Relaxed structures from a DFT study of N on O's site near the interface of amorphous Al2O3 on amorphous InGaZnO4

They can include metastable forms and reference structures, such as a clean host or a free molecule. Learned potentials proposed many of the starting structures, and made any amorphous part.

A periodic cell (Al52Ga20In20NO157Zn20, charge -1), relaxed in r2SCAN:
270
Lattice="11 0 0 0 11 0 0 0 25.6374" pbc="T T T"
O 7.568 9.474 0.204
O 0.286 9.898 0.198
Ga 8.328 3.753 0.303
In 2.577 3.95 0.489
Zn 6.929 0.244 0.675
Zn 3.559 0.57 0.711
O 5.729 7.169 0.663
In 9.415 9.068 1.013
Ga 5.691 5.275 1.069
O 8.965 5.333 1.104
In 3.584 7.514 1.054
O 1.393 7.712 1.119
O 5.8 3.217 1.173
In 10.96 6.126 1.187
O 3.838 5.392 1.292
O 9.162 2.656 1.546
Zn 0.06 2.871 1.628
O 3.353 9.811 1.57
O 0.434 0.938 1.7
O 3.052 2.221 1.674
Zn 1.48 9.65 1.802
O 0.981 4.459 2.174
O 5.778 0.295 2.317
O 8.812 10.566 2.416
O 9.672 7.544 2.512
Ga 5.815 2.125 2.597
O 6.39 5.504 2.849
Ga 10.387 0.264 3.033
Zn 8.49 5.795 2.987
O 4.304 7.701 3.04
Ga 2.813 2.047 3.477
Zn 8.936 2.864 3.459
O 0.437 9.719 3.475
In 4.276 9.878 3.472
O 7.271 2.041 3.691
O 1.069 6.691 3.679
O 4.593 2.656 3.921
Ga 10.779 7.975 3.935
Zn 4.984 4.671 3.985
Ga 1.369 4.849 3.986
O 2.912 0.36 4.14
In 6.106 7.321 4.132
In 7.372 10.947 4.064
O 9.466 4.526 4.212
Zn 2.905 7.094 4.225
O 10.154 1.423 4.421
O 1.564 2.992 4.402
O 6.074 9.37 4.358
O 3.218 5.181 4.598
O 7.974 6.786 4.902
Zn 1.628 10.195 5.034
O 2.954 8.809 5.085
O 6.221 4.149 5.494
O 8.679 10.078 5.486
Ga 5.489 2.412 5.647
Zn 0.06 3.094 5.745
O 10.649 8.176 5.732
O 6.473 0.902 5.856
O 0.873 4.988 5.912
In 8.365 4.821 5.963
O 5.177 6.893 5.968
In 9.742 0.618 6.356
In 8.638 8.165 6.464
In 2.726 4.206 6.593
O 9.338 2.8 6.677
Zn 0.294 6.61 6.738
O 0.865 10.833 6.725
N 3.992 2.528 6.805
In 3.893 8.219 6.877
Zn 5.662 5.343 7.044
Zn 2.588 1.085 7.129
O 4.188 10.339 7.222
O 1.249 2.667 7.333
O 9.419 6.263 7.31
In 6.438 10.742 7.54
O 1.739 7.728 7.588
O 7.304 4.57 7.842
O 7.103 8.737 7.76
Ga 0.85 9.356 7.885
O 3.925 5.35 7.961
O 8.542 0.475 8.066
In 8.075 2.607 8.44
Ga 4.477 2.429 8.62
O 6.182 1.776 8.663
O 10.19 9.097 8.663
Zn 8.548 5.578 8.987
O 4.242 8.248 8.975
In 0.312 3.09 9.134
Ga 3.936 10.16 9.09
O 3.339 1.02 9.185
O 2.004 9.724 9.347
O 9.406 3.803 9.584
Zn 2.289 7.662 9.588
O 5.775 10.35 9.621
O 0.088 1.112 9.704
In 6.364 8.172 9.67
Ga 4.403 5.374 9.757
In 9.462 10.899 9.903
O 6.059 6.103 9.997
O 4.478 3.509 10.143
O 1.845 4.052 10.056
O 8.432 7.101 10.172
Ga 10.071 7.933 10.176
Zn 1.763 0.381 10.312
O 0.581 6.957 10.406
Zn 6.276 1.028 10.554
O 8.162 1.433 10.559
O 3.293 6.468 10.817
Ga 2.991 3.069 11.231
O 9.819 9.403 11.323
In 1.349 5.438 11.681
Zn 7.325 6.136 11.729
O 5.852 8.674 11.731
O 2.227 1.5 11.771
In 9.142 2.813 11.752
O 3.317 9.431 11.873
Ga 4.269 7.588 12.012
O 10.936 3.77 12.102
O 5.277 1.227 12.168
O 8.087 4.512 12.366
O 2.989 4.304 12.547
Zn 4.966 10.343 12.466
O 10.163 1.18 12.832
O 5.659 6.49 12.849
Ga 0.984 1.319 13.115
Ga 9.7 8.882 13.105
O 8.264 7.707 13.161
O 0.496 8.258 13.434
Ga 2.229 9.117 13.35
Zn 4.439 5.043 13.479
O 3.182 7.384 13.51
Ga 6.535 8.134 13.645
Ga 5.936 2.043 13.653
O 0.674 5.572 13.704
O 7.797 2.195 13.761
Al 10.978 3.995 13.87
O 1.495 10.773 13.949
O 5.87 3.83 13.974
Al 7.729 4.101 14.05
O 6.156 9.988 14.054
O 1.024 2.669 14.334
O 9.477 9.923 14.59
Al 0.649 6.979 14.674
In 9.286 1.035 14.794
O 9.464 3.897 14.81
O 7.436 5.567 15.09
O 3.081 9.242 15.134
O 5.298 1.409 15.316
O 4.095 5.705 15.397
Al 3.629 7.522 15.36
O 5.694 7.595 15.361
O 10.189 7.216 15.604
Al 6.146 10.85 15.598
Al 1.917 10.438 15.69
O 1.956 6.784 15.795
O 3.058 3.4 15.873
Al 5.798 5.727 15.887
Al 9.806 8.957 16.045
Al 1.38 2.545 16.109
Al 2.472 5.06 16.135
Al 8.635 6.474 16.068
O 7.774 0.282 16.188
O 2.213 1.012 16.312
O 10.514 1.885 16.385
Al 4.592 2.731 16.393
O 0.686 4.268 16.409
O 8.191 8.222 16.412
O 0.432 9.659 16.401
Al 9.828 3.579 16.665
O 5.727 4.084 16.77
O 5.517 9.771 16.833
Al 6.502 8.224 16.954
O 8.057 2.789 17.193
O 8.918 5.129 17.214
O 3.932 7.686 17.33
O 6.64 6.368 17.425
Al 7.268 4.305 17.617
Al 7.878 1.133 17.742
O 2.693 10.172 17.71
O 4.294 1.897 17.913
O 2.582 5.222 17.904
Al 4.167 9.33 17.862
O 1.511 2.53 18.119
Al 0.947 9.572 18.115
Al 2.619 1.05 18.156
Al 2.726 6.889 18.363
O 10.259 3.468 18.527
Al 1.108 4.319 18.495
O 1.355 7.942 18.594
O 10.166 9.074 18.604
O 6.49 0.533 18.664
O 9.307 0.797 18.735
Al 10.872 1.787 18.735
O 6.74 8.499 18.738
O 0.831 0.184 18.881
O 0.079 5.74 18.862
Al 9.437 5.018 19.225
Al 7.193 6.782 19.164
O 7.455 4.696 19.342
Al 10.669 7.418 19.292
O 8.92 6.808 19.379
Al 5.111 1.5 19.469
O 4.544 9.348 19.644
Al 9.466 10.301 19.671
Al 6.376 9.971 19.797
O 3.331 0.881 19.895
O 3.454 6.758 19.971
O 1.834 4.259 20.305
O 5.943 6.376 20.363
O 0.416 1.892 20.513
O 5.969 2.787 20.46
O 7.981 10.184 20.531
Al 4.842 7.759 20.749
Al 0.958 0.177 20.758
Al 6.147 4.607 20.779
O 5.558 0.342 20.889
O 2.058 9.744 20.862
O 9.773 4.678 20.952
Al 2.932 5.456 21.029
O 0.103 7.447 21.014
Al 3.749 10.463 20.958
O 10.421 10.361 21.113
Al 1.306 3.021 21.451
O 6.199 8.765 21.475
O 4.362 4.56 21.62
Al 6.584 1.645 21.82
Al 0.067 5.753 21.814
Al 1.664 8.149 21.773
O 3.618 8.252 22.016
O 1.839 6.269 22.159
Al 7.583 9.607 22.15
O 8.252 2.325 22.252
O 7.179 4.839 22.3
Al 8.859 4.178 22.388
O 2.688 2.442 22.48
O 1.002 0.423 22.575
O 0.471 3.987 22.639
O 3.866 10.926 22.767
Al 4.135 3.362 22.905
Al 10.598 10.215 22.894
O 6.978 0.092 23.023
O 9.049 9.061 23.007
O 5.606 2.398 23.127
O 9.785 5.915 23.09
Al 2.474 0.853 23.316
O 0.753 8.819 23.271
O 5.024 6.419 23.615
Al 4.148 7.891 23.631
Al 6.578 5.739 23.71
Al 9.281 7.438 23.758
Al 5.34 10.813 23.754
Al 8.692 1.709 23.875
O 9.985 0.519 24.192
O 9.319 3.528 24.191
O 7.581 7.144 24.189
Al 0.105 3.935 24.324
O 5.355 9.106 24.258
O 4.05 3.472 24.674
O 2.828 8.029 24.753
O 2.172 0.538 24.98
Al 5.709 2.641 25.021
Al 1.044 8.365 25.003
O 6.702 4.585 25.095
O 5.19 0.81 25.226
O 7.497 1.95 25.187
O 0.985 5.152 25.217
O 10.265 7.639 25.224
Al 6.563 8.204 25.197
O 0.608 2.57 25.312
Al 0.453 0.737 25.476

A periodic cell (Al52Ga20In20NO157Zn20, charge -1), relaxed in r2SCAN:
270
Lattice="11 0 0 0 11 0 0 0 25.6374" pbc="T T T"
O 7.579 9.505 0.207
O 0.301 9.921 0.217
Ga 8.329 3.77 0.304
In 2.589 3.958 0.517
O 5.712 7.208 0.624
Zn 6.93 0.266 0.694
Zn 3.573 0.56 0.708
In 9.428 9.107 1.014
Ga 5.698 5.317 1.063
O 8.982 5.356 1.067
In 3.602 7.553 1.053
O 1.414 7.733 1.115
O 5.833 3.239 1.19
In 10.975 6.15 1.173
O 3.846 5.425 1.283
O 9.154 2.681 1.558
Zn 0.049 2.881 1.649
O 3.35 9.829 1.606
O 0.444 0.952 1.737
O 3.131 2.212 1.694
Zn 1.475 9.655 1.838
O 0.985 4.472 2.144
O 5.77 0.301 2.334
O 8.844 10.592 2.437
O 9.67 7.569 2.48
Ga 5.8 2.139 2.611
O 6.405 5.608 2.811
Zn 8.462 5.838 2.928
Ga 10.409 0.288 3.096
O 4.322 7.748 3.062
Ga 2.887 2.008 3.495
Zn 8.909 2.916 3.469
O 0.45 9.722 3.52
In 4.308 9.895 3.505
O 7.283 2.02 3.675
O 1.022 6.694 3.654
Ga 10.725 7.979 3.945
O 4.636 2.672 3.991
Zn 5.019 4.738 4.003
Ga 1.326 4.85 3.964
Zn 2.855 7.115 4.136
In 7.401 10.951 4.087
O 2.927 0.327 4.215
O 9.504 4.577 4.167
In 6.091 7.34 4.245
O 1.594 2.978 4.302
O 6.08 9.403 4.436
O 10.13 1.465 4.477
O 3.195 5.2 4.508
O 8.037 6.913 4.868
Zn 1.676 10.073 5.104
O 6.514 4.24 5.228
O 2.983 8.681 5.246
O 8.754 10.072 5.442
Ga 5.765 2.578 5.629
Zn 0.218 2.914 5.676
O 10.652 8.124 5.742
O 6.599 0.988 5.91
O 0.839 4.914 5.892
In 8.417 5.009 5.884
O 5.209 6.657 6.015
In 9.78 0.544 6.433
In 2.793 4.256 6.502
In 8.66 8.224 6.51
O 0.812 10.757 6.728
Zn 0.277 6.544 6.757
N 4.591 3.28 6.954
In 3.689 7.703 6.984
O 9.857 2.609 7.061
Zn 2.66 0.914 7.162
O 1.635 2.542 7.186
Zn 5.699 5.105 7.188
O 4.1 10.594 7.178
O 9.39 6.305 7.364
In 6.381 10.772 7.546
O 7.511 4.348 7.694
O 1.559 7.716 7.704
O 7.065 8.77 7.713
O 3.325 5.718 7.915
Ga 0.765 9.355 7.943
O 8.49 0.396 8.096
In 8.141 2.506 8.514
Ga 4.544 2.492 8.636
O 10.091 9.065 8.697
O 6.204 1.756 8.765
In 0.279 3.002 8.813
O 4.157 8.326 8.909
Zn 8.51 5.464 8.983
Ga 3.899 10.199 9.012
O 3.364 1.121 9.193
O 5.874 6.042 9.17
O 1.966 9.779 9.353
O 0.069 1.073 9.577
Ga 4.173 5.461 9.552
In 6.274 8.095 9.555
O 5.722 10.315 9.597
O 9.447 3.768 9.656
Zn 2.173 7.725 9.69
In 9.451 10.872 9.944
O 1.642 4 10.005
O 4.347 3.656 10.078
O 8.312 6.99 10.2
Ga 9.949 7.877 10.185
Zn 1.751 0.46 10.266
O 0.481 6.957 10.483
Zn 6.295 0.955 10.574
O 8.182 1.403 10.606
O 3.275 6.519 10.79
Ga 2.882 3.117 11.146
O 9.733 9.343 11.341
O 2.229 1.513 11.747
In 9.223 2.807 11.742
In 1.176 5.354 11.673
O 5.871 8.629 11.66
O 3.325 9.387 11.856
Zn 7.627 6.239 11.976
Ga 4.28 7.569 11.987
O 5.27 1.195 12.159
O 10.97 3.684 12.292
O 8.127 4.477 12.394
Zn 4.964 10.312 12.408
O 2.916 4.335 12.495
O 10.158 1.075 12.802
O 5.72 6.443 12.751
Ga 0.976 1.291 13.071
Ga 9.74 8.919 13.143
O 8.287 7.719 13.223
Zn 4.429 5.02 13.397
Ga 2.263 9.092 13.35
O 3.244 7.371 13.513
O 0.515 8.272 13.464
Ga 5.918 2.02 13.637
Ga 6.513 8.129 13.628
O 0.593 5.602 13.706
O 7.774 2.147 13.757
O 1.541 10.757 13.919
O 5.857 3.813 13.964
O 6.148 9.963 14.023
Al 0.055 3.983 14.09
Al 7.735 4.03 14.059
O 1.025 2.535 14.367
O 9.489 9.923 14.639
Al 0.644 6.988 14.698
In 9.303 1.047 14.791
O 9.432 3.768 14.853
O 7.465 5.534 15.073
O 3.1 9.22 15.143
O 5.292 1.381 15.306
O 5.705 7.557 15.332
O 4.102 5.67 15.368
Al 3.648 7.494 15.35
Al 6.154 10.828 15.574
O 10.2 7.217 15.654
Al 1.933 10.429 15.657
Al 5.81 5.678 15.842
O 1.975 6.77 15.785
O 3.073 3.376 15.868
Al 1.415 2.511 16.114
O 0.662 4.252 16.139
Al 2.467 5.034 16.101
Al 8.632 6.47 16.078
Al 9.818 8.957 16.103
O 7.771 0.289 16.178
O 2.243 0.979 16.331
Al 4.604 2.704 16.386
O 8.185 8.216 16.413
O 0.468 9.649 16.393
O 10.536 1.851 16.485
Al 9.816 3.551 16.68
O 5.744 4.056 16.755
O 5.528 9.742 16.808
Al 6.497 8.193 16.94
O 8.067 2.782 17.237
O 8.933 5.119 17.216
O 3.952 7.654 17.329
O 6.655 6.337 17.402
Al 7.271 4.305 17.62
Al 7.871 1.115 17.742
O 2.727 10.155 17.743
O 4.311 1.891 17.918
O 2.527 5.196 17.878
Al 4.191 9.303 17.859
O 1.541 2.56 18.085
Al 0.988 9.569 18.102
Al 2.64 1.037 18.159
Al 2.725 6.864 18.349
O 10.31 3.488 18.514
Al 10.873 1.768 18.64
Al 1.146 4.292 18.634
O 1.365 7.933 18.587
O 10.177 9.076 18.566
O 6.488 0.509 18.663
O 9.304 0.785 18.732
O 6.726 8.473 18.727
O 0.85 0.191 18.849
O 0.109 5.731 18.897
Al 9.449 5.023 19.218
Al 7.199 6.765 19.155
O 7.467 4.705 19.343
Al 10.684 7.42 19.283
O 8.934 6.813 19.351
Al 5.122 1.492 19.475
O 4.553 9.339 19.646
Al 9.475 10.292 19.657
Al 6.381 9.953 19.795
O 3.337 0.886 19.904
O 3.46 6.732 19.96
O 1.872 4.238 20.348
O 5.949 6.369 20.359
O 0.434 1.91 20.46
O 5.983 2.785 20.461
O 7.991 10.156 20.517
Al 0.966 0.198 20.729
Al 4.849 7.753 20.742
Al 6.158 4.606 20.789
O 5.569 0.338 20.892
O 9.775 4.69 20.95
O 2.056 9.756 20.852
O 0.1 7.467 21.012
Al 3.753 10.458 20.958
Al 2.951 5.462 21.063
O 10.434 10.374 21.095
Al 1.298 2.994 21.479
O 6.207 8.759 21.472
O 4.378 4.559 21.64
Al 6.598 1.649 21.824
Al 0.062 5.77 21.815
Al 1.662 8.168 21.77
O 3.617 8.259 22
Al 7.59 9.608 22.145
O 1.832 6.281 22.159
O 8.264 2.335 22.257
O 7.191 4.846 22.305
Al 8.874 4.187 22.395
O 1.003 0.466 22.549
O 2.694 2.452 22.504
O 0.455 3.981 22.642
O 3.868 10.931 22.766
Al 4.144 3.362 22.925
Al 10.607 10.242 22.881
O 6.994 0.102 23.013
O 9.062 9.078 23
O 5.611 2.39 23.134
O 9.787 5.933 23.088
Al 2.475 0.855 23.318
O 0.769 8.857 23.268
O 5.033 6.446 23.58
Al 4.162 7.921 23.621
Al 6.585 5.763 23.706
Al 5.353 10.845 23.745
Al 9.292 7.458 23.76
Al 8.705 1.723 23.882
O 10.002 0.534 24.195
O 9.329 3.538 24.199
O 7.59 7.169 24.186
O 5.374 9.135 24.238
Al 0.118 3.94 24.337
O 4.062 3.479 24.692
O 2.845 8.07 24.746
O 2.176 0.544 24.982
Al 5.72 2.657 25.038
Al 1.06 8.399 25.003
O 6.699 4.608 25.092
O 5.203 0.821 25.233
O 7.505 1.965 25.189
O 1.006 5.164 25.206
O 10.285 7.67 25.215
Al 6.576 8.241 25.186
O 0.62 2.579 25.336
Al 0.464 0.75 25.504

A periodic cell (Al52Ga20In20NO157Zn20, charge +1), relaxed in r2SCAN:
270
Lattice="11 0 0 0 11 0 0 0 25.6374" pbc="T T T"
O 7.565 9.505 0.225
Ga 8.287 3.766 0.298
O 0.276 9.937 0.252
In 2.574 3.971 0.472
Zn 6.937 0.275 0.686
Zn 3.544 0.541 0.665
O 5.702 7.214 0.659
In 9.402 9.114 1.044
Ga 5.697 5.327 1.062
O 8.969 5.326 1.119
In 10.931 6.171 1.127
In 3.578 7.529 1.077
O 1.388 7.733 1.13
O 5.855 3.239 1.18
O 3.841 5.398 1.321
O 3.111 2.222 1.629
O 9.069 2.657 1.585
Zn 10.968 2.916 1.615
O 3.337 9.829 1.605
O 0.413 1 1.745
Zn 1.46 9.646 1.848
O 0.909 4.499 2.147
O 5.819 0.303 2.371
O 9.643 7.57 2.531
O 8.781 10.622 2.468
Ga 5.74 2.135 2.582
O 6.402 5.582 2.846
Zn 8.455 5.843 2.966
Ga 10.358 0.327 3.074
O 4.301 7.711 3.093
Ga 2.826 2.031 3.408
Zn 8.788 2.899 3.451
O 0.397 9.763 3.508
In 4.283 9.894 3.487
O 1.047 6.765 3.715
O 7.114 2.124 3.846
O 4.568 2.722 3.925
Zn 4.965 4.733 3.931
Ga 1.294 4.924 3.91
Ga 10.721 8.02 3.973
In 7.368 10.939 4.144
O 2.924 0.39 4.169
O 1.585 3.014 4.325
O 9.414 4.499 4.277
Zn 2.876 7.138 4.274
In 6.051 7.331 4.279
O 10.055 1.477 4.48
O 3.165 5.194 4.523
O 6.027 9.395 4.484
O 7.971 6.902 4.956
Zn 1.616 10.224 5.032
O 2.96 8.857 5.128
O 6.278 4.341 5.433
Ga 5.83 2.529 5.5
Zn 10.901 3.062 5.519
O 8.76 10.073 5.484
O 0.774 4.899 5.845
O 10.654 8.135 5.783
O 6.555 0.912 5.959
In 8.312 5.011 5.96
O 5.05 6.83 6.103
In 2.629 3.871 6.154
In 9.8 0.541 6.486
In 8.669 8.242 6.583
Zn 0.287 6.529 6.725
O 0.829 10.709 6.747
N 4.318 2.628 6.773
In 3.884 8.315 6.916
O 9.721 2.616 7.043
O 1.46 2.445 7.152
Zn 2.614 0.869 7.263
Zn 5.716 5.392 7.29
O 4.103 10.442 7.34
O 9.404 6.29 7.386
O 4.22 4.094 7.567
O 1.742 7.637 7.596
In 6.376 10.782 7.66
O 7.443 4.39 7.788
O 7.006 8.754 7.755
Ga 0.789 9.234 7.886
O 8.457 0.378 8.133
In 8.099 2.516 8.539
O 10.089 9 8.615
Ga 4.478 2.462 8.722
O 6.153 1.748 8.796
In 0.241 2.995 8.79
Zn 8.583 5.456 9.023
O 4.179 8.288 9.015
O 3.308 1.057 9.235
O 5.782 6.043 9.191
Ga 3.877 10.15 9.266
O 1.923 9.689 9.355
O 0.008 1.044 9.501
Zn 2.226 7.565 9.572
In 6.289 8.071 9.624
O 9.446 3.764 9.663
O 5.732 10.277 9.789
O 1.671 3.911 9.967
In 9.408 10.871 9.962
Ga 9.948 7.858 10.134
Zn 1.624 0.378 10.244
O 8.266 7.018 10.201
O 4.434 3.454 10.31
O 0.448 6.873 10.344
Ga 4.699 5.282 10.445
O 8.156 1.435 10.611
Zn 6.272 1.023 10.659
O 3.197 6.424 10.778
Ga 2.805 3.007 11.183
O 9.755 9.324 11.298
In 1.174 5.326 11.605
O 2.159 1.397 11.729
In 9.206 2.814 11.771
O 3.37 9.388 11.812
O 5.453 5.925 12.043
Zn 7.559 6.275 12.01
Ga 4.22 7.526 11.985
O 5.882 8.478 11.979
O 5.232 1.198 12.23
O 10.976 3.662 12.27
O 8.128 4.518 12.389
O 2.852 4.26 12.494
Zn 4.959 10.314 12.486
O 10.129 1.043 12.789
Ga 0.939 1.262 13.087
Ga 9.801 8.946 13.115
O 8.305 7.753 13.21
Ga 2.284 9.121 13.331
O 0.549 8.279 13.409
Zn 4.332 4.88 13.476
O 3.256 7.369 13.508
O 0.581 5.622 13.638
Ga 5.934 2.027 13.684
O 7.79 2.173 13.746
Ga 6.694 8.434 13.777
O 1.548 10.75 13.929
O 5.873 3.83 13.997
Al 0.071 4.002 14.073
Al 7.75 4.057 14.054
O 6.251 10.192 14.075
O 1.019 2.534 14.348
O 9.489 9.93 14.612
Al 0.651 6.992 14.652
In 9.309 1.063 14.803
O 9.438 3.798 14.836
O 7.469 5.59 15.022
O 3.151 9.252 15.097
O 5.741 7.617 15.226
O 4.136 5.711 15.341
Al 3.66 7.525 15.331
O 5.317 1.455 15.372
O 10.213 7.245 15.617
O 1.986 6.795 15.739
Al 1.982 10.447 15.673
Al 6.185 10.938 15.681
O 3.084 3.426 15.832
Al 5.838 5.709 15.833
Al 8.646 6.499 16.046
Al 1.422 2.538 16.094
O 0.67 4.286 16.078
Al 2.454 5.069 16.092
Al 9.843 8.982 16.091
O 7.827 0.316 16.227
O 2.267 1.019 16.314
Al 4.603 2.772 16.414
O 8.19 8.252 16.357
O 0.49 9.671 16.369
O 10.544 1.883 16.473
Al 9.823 3.583 16.666
O 5.756 4.112 16.765
O 5.535 9.758 16.802
Al 6.522 8.232 16.941
O 8.078 2.811 17.236
O 8.927 5.15 17.187
O 3.965 7.673 17.297
O 6.654 6.403 17.367
Al 7.285 4.324 17.626
O 2.738 10.173 17.688
Al 7.898 1.159 17.781
O 4.303 1.953 17.933
O 2.524 5.228 17.861
Al 4.197 9.319 17.857
O 1.545 2.6 18.062
Al 0.993 9.597 18.084
Al 2.642 1.072 18.151
Al 2.738 6.891 18.345
O 10.319 3.526 18.497
O 10.182 9.108 18.536
O 6.484 0.544 18.649
Al 10.887 1.803 18.638
Al 1.157 4.322 18.646
O 1.378 7.964 18.573
O 6.749 8.514 18.719
O 0.878 0.222 18.827
O 9.326 0.823 18.756
O 0.12 5.763 18.889
Al 7.207 6.798 19.15
Al 9.46 5.06 19.212
O 7.47 4.752 19.332
O 8.944 6.848 19.326
Al 10.695 7.452 19.273
Al 5.12 1.528 19.476
O 4.554 9.359 19.639
Al 9.477 10.309 19.651
Al 6.383 9.982 19.796
O 3.341 0.903 19.891
O 3.463 6.755 19.955
O 1.878 4.261 20.349
O 0.446 1.933 20.444
O 5.954 6.404 20.353
O 5.99 2.818 20.457
O 7.994 10.19 20.514
Al 0.973 0.218 20.715
Al 4.848 7.778 20.749
Al 6.156 4.639 20.787
O 5.571 0.367 20.886
O 9.769 4.729 20.943
O 2.066 9.777 20.852
O 0.103 7.496 21.004
Al 3.758 10.486 20.953
Al 2.951 5.49 21.066
O 10.447 10.379 21.078
Al 1.297 3.014 21.476
O 6.202 8.793 21.469
O 4.382 4.59 21.64
Al 6.6 1.675 21.817
Al 0.056 5.801 21.812
Al 1.663 8.191 21.772
O 3.614 8.265 22.011
Al 7.592 9.633 22.141
O 8.267 2.357 22.249
O 1.825 6.299 22.161
O 7.189 4.87 22.304
Al 8.872 4.205 22.387
O 0.994 0.492 22.533
O 2.691 2.474 22.503
O 0.431 3.989 22.634
O 3.866 10.951 22.764
Al 4.146 3.382 22.913
Al 10.608 10.26 22.867
O 6.997 0.123 23.016
O 9.062 9.098 22.994
O 5.608 2.404 23.131
O 9.791 5.954 23.098
Al 2.466 0.871 23.305
O 0.768 8.88 23.278
O 5.027 6.461 23.616
Al 4.147 7.933 23.637
Al 6.581 5.78 23.705
Al 5.353 10.853 23.741
Al 9.28 7.481 23.758
Al 8.694 1.728 23.868
O 9.998 0.549 24.194
O 9.309 3.557 24.21
O 7.583 7.183 24.198
Al 0.095 3.957 24.324
O 5.362 9.148 24.25
O 4.064 3.496 24.683
O 2.833 8.076 24.773
O 2.142 0.55 24.966
Al 5.709 2.656 25.023
Al 1.05 8.423 25.011
O 6.693 4.631 25.1
O 5.196 0.824 25.24
O 7.495 1.97 25.177
O 0.996 5.175 25.198
O 10.264 7.69 25.229
Al 6.557 8.243 25.198
O 0.592 2.602 25.343
Al 0.439 0.766 25.501
